[B2GP-PLYP-D3(BJ)//ωB97X-D3(BJ)] gaseous InMe(Me-amd), name: (N,N'-dimethylacetamidinato)(methyl)indium (remark: not checked against measurements): vertical ionization energy = 6.43 eV, adiabatic ionization energy = 5.36 eV, vertical electron affinity = 0.65 eV, adiabatic electron affinity = 1.21 eV, anion vertical detachment energy = 1.55 eV
[r2SCAN-D4//ωB97X-D3(BJ)] gaseous IrHF3, name: trifluorohydridoiridium (remark: not checked against measurements): vertical ionization energy = 10.46 eV, adiabatic ionization energy = 9.97 eV, vertical electron affinity = 2.09 eV, adiabatic electron affinity = 3.61 eV, anion vertical detachment energy = 4.01 eV
[PBE0-D3(BJ)//ωB97X-D3(BJ)] gaseous MoCl4, name: molybdenum tetrachloride (remark: not checked against measurements): vertical ionization energy = 8.98 eV, adiabatic ionization energy = 8.80 eV, vertical electron affinity = 1.91 eV, adiabatic electron affinity = 2.69 eV, anion vertical detachment energy = 3.34 eV
[r2SCAN-D4//ωB97X-D3(BJ)] gaseous NbI3, name: niobium triiodide (remark: not checked against measurements): vertical ionization energy = 7.28 eV, adiabatic ionization energy = 7.31 eV, adiabatic electron affinity = 2.45 eV
[ωB97M-V//ωB97X-D3(BJ)] gaseous CoCl3, name: cobalt trichloride (remark: not checked against measurements): vertical ionization energy = 11.40 eV, adiabatic ionization energy (the cation is rearranged) = 10.55 eV, vertical electron affinity = 4.23 eV, adiabatic electron affinity = 4.62 eV
[r2SCAN-D4//ωB97X-D3(BJ)] gaseous Bi(NH2)2, name: diamidobismuth (remark: not checked against measurements): vertical ionization energy = 6.89 eV, adiabatic ionization energy = 6.57 eV, vertical electron affinity = 0.48 eV, adiabatic electron affinity = 1.01 eV, anion vertical detachment energy = 1.15 eV
[PBE0-D3(BJ)//ωB97X-D3(BJ)] gaseous CrOBr2, name: dibromooxochromium (remark: not checked against measurements): vertical ionization energy = 10.13 eV, adiabatic ionization energy = 10.13 eV, vertical electron affinity = 2.59 eV, adiabatic electron affinity = 3.01 eV, anion vertical detachment energy = 3.36 eV
[CCSD(T)//ωB97X-D3(BJ)] gaseous TiMeCl3, name: trichloro(methyl)titanium (remark: not checked against measurements): vertical ionization energy = 10.77 eV, adiabatic ionization energy = 9.88 eV, vertical electron affinity = 1.66 eV, adiabatic electron affinity = 2.17 eV, anion vertical detachment energy = 2.61 eV
[r2SCAN-D4//ωB97X-D3(BJ)] gaseous AsH(vinyl), name: hydrido(vinyl)arsenic (remark: not checked against measurements): vertical ionization energy = 8.31 eV, adiabatic ionization energy = 8.29 eV, vertical electron affinity = 1.13 eV, adiabatic electron affinity = 1.23 eV, anion vertical detachment energy = 1.23 eV
[B2GP-PLYP-D3(BJ)//ωB97X-D3(BJ)] gaseous MoO2Cl(OMe), name: chloro(methoxo)dioxomolybdenum (remark: not checked against measurements; spin-contaminated): vertical ionization energy = 11.72 eV
[B2GP-PLYP-D3(BJ)//ωB97X-D3(BJ)] gaseous SO2H2, name: dihydridodioxosulfur: vertical ionization energy = 12.10 eV
[ωB97M-V//ωB97X-D3(BJ)] gaseous TaO(NH2)3, name: triamidooxotantalum (remark: not checked against measurements): vertical ionization energy = 9.19 eV, adiabatic ionization energy = 9.02 eV